First-principles data

crystal  symmetry  case  method  remark  result
monoclinic Sr3Li4Si2  No. 12  -  r2SCAN  -  average volume per atom 25.6 Å³/atom
Rh6IrPt  P4/mmm  -  LDA  -  density of states N(E) averaged over approximately E_F ± 0.2 eV 1.294 states/eV per atom
Hf2TaPtS8  P3m1  -  r2SCAN+rVV10  -  mass per unit volume 6.588 g cm⁻³; average nearest-neighbor distance 2.484 Å; lattice parameter along the a axis 3.542 Å; lattice parameter c 22.95 Å; mean distance between the platinum site and the 6 closest atoms 2.388 Å
LuNbO4  P2/c  -  PBEsol  -  formation energy per atom -3.24 eV per atom
Nb2MnSe4  C2/m  spins alternating (001) planes  PBEsol  -  average volume per atom 19.0 Å³/atom
monoclinic C5H10N2Te2  No. 15  at 6 GPa  r2SCAN+D4  -  harmonic mean of the directional hole effective masses 0.716 m0
rhombohedral Mg2AlVO6  No. 146  -  PBEsol+DMFT  -  largest long-lived d-shell local moment in the paramagnetic state 0.000 Bohr magnetons; maximum short-time (τ = 0) d-shell moment 1.432 Bohr magnetons
NbC  P63/mmc  -  LDA  doubtful: it includes the strain energy of another functional's geometry  ΔE relative to the B1 phase 15.74 meV per atom
triclinic C4H8N3O4P  No. 1  at 3 GPa  HSE06+D3  -  d_max from P to its first coordination shell 1.560 Å; (V − V_0)/V_0 -12.20 %
rhombohedral nickel titanate  No. 155  ordered, space group R32, 75% unlike pairs  HSE06  -  calculated bandgap 3.28 eV
tetragonal MnAgIn2Te4  No. 121  biaxially strained by -3% in the (001) plane  PET-OMat-S (machine-learned potential)  -  average volume per atom 34.6 Å³/atom
hexagonal AsS2  No. 194  -  HSEsol  doubtful: it includes the strain energy of another functional's geometry  total energy with respect to the P21 structure 527.9 meV per atom